Calculated properties

RhCo₃ (P2₁/m, #11), -3% biaxial strain in the (100) plane / LDA / cell volume per atom 10.6 Å3/atom
AuCoAs (P6̄2m, #189) / PBEsol / cell volume per atom 15.0 Å3/atom